DFT results

Ba2SrO3 (space group Cmcm), at 3 GPa by DD-RSH-CAM -> calculated smallest direct gap 5.360 eV
cadmium selenate (CdSeO4) (space group Pmn2_1) by HSE06 -> calculated smallest direct gap 4.331 eV